Simulation summary

Task: estimate the LDA result for MoReTe4 (P-6m2).
Answer: density of states within about 0.2 eV of the Fermi level 0.680 states/eV per atom, largest spin moment on one atom 0.075 μB and spin polarisation near the Fermi level 3.68 %

Task: estimate the optB88-vdW result for Sn2GeGa5 (P3m1).
Answer: density of states within about 0.2 eV of the Fermi level 0.444 states/eV per atom

Q: What does rSCAN give for elemental ruthenium (at 16 GPa)?
A: The density of states within about 0.2 eV of the Fermi level is 0.743 states/eV per atom.

Q: What does PBEsol give for NaZnO4 (P2/m) (-0.75% uniaxial strain along [010])?
A: The density of states within about 0.2 eV of the Fermi level is 0.727 states/eV per atom, the energy relative to the unstrained cell is 0.119 meV/atom and the uniaxial stress, positive in tension is -0.556 GPa.

Q: What does LDA give for WRu3 (P2/m) (on the lattice of WMo3)?
A: The density of states within about 0.2 eV of the Fermi level is 0.963 states/eV per atom and the mean Fermi velocity is 3.327 10⁵ m/s.

Task: estimate the PBEsol result for NbTaS4 (P2/m) (at 1 GPa).
Answer: density of states within about 0.2 eV of the Fermi level 0.493 states/eV per atom

Task: estimate the WC result for PtInSn (F-43m).
Answer: density of states within about 0.2 eV of the Fermi level 0.314 states/eV per atom and mean Fermi velocity 10.53 10⁵ m/s

Task: estimate the PBEsol result for Ag2I3 (R-3c) (on the lattice of Ag2Br3).
Answer: density of states within about 0.2 eV of the Fermi level 0.765 states/eV per atom